DFT results

formula, symmetry, theory, atomic volume [Å3/atom]
ZrTaMo intermetallic, No. 65, PBE, 18.8
D03 Fe3Ni, -, PBEsol, 11.1
CsCrS2, R-3m, r2SCAN, 23.1
BaPb3 intermetallic, No. 221, PET-OMAD-S (machine-learned potential), 32.0